monoclinic Ta₄Rh₉Pt₇ in Pm by r²SCAN -> shear modulus 113 GPa, Young's modulus 298 GPa